Simulation summary

We ran GGA-PBEsol on ZrAgAl (Cmcm) and found that its wavenumber of the lowest-lying optical phonon at the Brillouin zone centre (negative if imaginary) is 75.48 cm-1.

When Ta₅NbMo₆ (Immm) is calculated with PET-OMat-S (machine-learned potential), the wavenumber of the lowest-lying optical phonon at the Brillouin zone centre (negative if imaginary) is 108.0 cm-1.

When PbSbO₂I (P2₁/m) is calculated with r²SCAN, the wavenumber of the lowest-lying optical phonon at the Brillouin zone centre (negative if imaginary) is 42.60 cm-1.

When Ag₂GeS₃ (P2₁/c) is calculated with MACE-MPA-0 (machine-learned potential), the wavenumber of the lowest-lying optical phonon at the Brillouin zone centre (negative if imaginary) is 22.93 cm-1.

When Sc₄STe₅ (C2/m) is calculated with PET-OMAD-S (machine-learned potential), the wavenumber of the lowest-lying optical phonon at the Brillouin zone centre (negative if imaginary) is 55.34 cm-1.

When Hf2Zn3 (Cmcm) is calculated with PET-OMAD-S (machine-learned potential), the wavenumber of the lowest-lying optical phonon at the Brillouin zone centre (negative if imaginary) is 55.56 cm-1.

We ran GGA-PBEsol on V₂Ni₃ (Cmcm) and found that its wavenumber of the lowest-lying optical phonon at the Brillouin zone centre (negative if imaginary) is 145.8 cm-1.

We ran GGA-PBEsol on LaPdGaAl₂ (Imm2) and found that its wavenumber of the lowest-lying optical phonon at the Brillouin zone centre (negative if imaginary) is 74.61 cm-1.

We ran GGA-PBEsol on CdZn₄S₂Te₃ (R3m) and found that its wavenumber of the lowest-lying optical phonon at the Brillouin zone centre (negative if imaginary) is 27.76 cm-1.

We ran GGA-PBEsol on HfRuCoAl (F4̄3m) and found that its wavenumber of the lowest-lying optical phonon at the Brillouin zone centre (negative if imaginary) is 197.5 cm-1.

We ran rVV10 on TiTe5 (Cmcm) and found that its wavenumber of the lowest-lying optical phonon at the Brillouin zone centre (negative if imaginary) is 19.21 cm-1.

We ran GGA-PBEsol on LiSn3BiTe5 (R3m) and found that its wavenumber of the lowest-lying optical phonon at the Brillouin zone centre (negative if imaginary) is 31.50 cm-1.